Computed values

| Compound | Space group | Theory | Remark | Mixing energy relative to Fr2Se3 and Fr2S3 in the Cmc21 structure [meV atom⁻¹] |
|---|---|---|---|---|
| Fr2Se2S | Cmc21 | HSE06 | doubtful: it includes the strain energy of another functional's geometry | 23.51 |